{"formula": "w-aluminum nitride", "case": "Be_Al–Ge_Al pair, charge 0, atom: Ge with 4 N at 1.86 to 1.89 Å, part of the defect", "xc": "DFT (r2SCAN)", "QTAIM atomic charge of Ge in the ground state [e]": 2.02}
{"formula": "dimerized Ge(100) (2×1) with a monolayer of Cl, one on each dimer atom", "case": "surface Ge atom (bonded to Cl and 2 Ge, and to O of the adsorbate; 1.7 Å below the adsorbate-free surface's top heavy atom) beside reacted RuO4 (inserted into a surface bond), coverage = 0.78/nm2", "xc": "r2SCAN on r2SCAN+rVV10 geometries", "remark": "other products may be lower", "atoms-in-molecules (AIM) charge on Ge in the ground state [e]": 1.04, "QTAIM charge of Ge in the presence of the core hole, including the hole's charge [e]": 0.93}
{"formula": "interstitial Ge in amorphous Si4O5N2", "case": "charge state +1, averaged over the lowest-energy site in each cell", "xc": "DFT (r2SCAN)", "remark": "a learned potential made the glass; charge or spin leaves the guest in some cells", "Q_B(Ge) [e]": 0.94, "M_tot [μ_B]": 1}
{"formula": "α-quartz germanium dioxide", "sg": "No. 152", "case": "F_O–V_Ge pair, charge -1, atom: Ge with 1 F at 1.72 Å and 3 O at 1.74 to 1.75 Å, 1.7 Å from the defect", "xc": "DFT (r2SCAN)", "QTAIM atomic charge of Ge in the ground state [e]": 2.56, "Bader charge difference Δq of Ge (defective minus pristine crystal) [e]": 0.04}
{"formula": "molybdenum monocarbide", "sg": "No. 187", "case": "Ge_C", "xc": "DFT (r2SCAN)", "net Bader charge of germanium [e]": -0.31, "local magnetic moment on Ge [μ_B]": 0, "Ω_rel [Å^3]": 11.7, "shortest germanium-molybdenum distance [angstrom]": 2.34, "shortest germanium-carbon distance [angstrom]": 2.83}
{"formula": "Ti-site Ge in amorphous Ti47N33O20", "case": "site average", "xc": "DFT (r2SCAN)", "remark": "a learned potential made the glass", "Q_B(Ge) [e]": 1.02, "atomic volume of Ge from Bader analysis [Å^3]": 12.6, "magnetic moment of Ge [μ_B]": 0, "distance between Ge and the closest atom [angstrom]": 1.91}
{"formula": "divanadium nitride", "sg": "No. 162", "case": "germanium diffusing interstitially", "xc": "DFT (r2SCAN)", "Bader charge on Ge at the saddle point [e]": -0.62, "μ(Ge) at the transition state [μ_B]": 0, "transition-state relaxation volume [Å^3]": 15.4, "shortest Ge-V interatomic distance at the saddle point [angstrom]": 2.15, "shortest Ge-N interatomic distance at the saddle point [angstrom]": 2.59}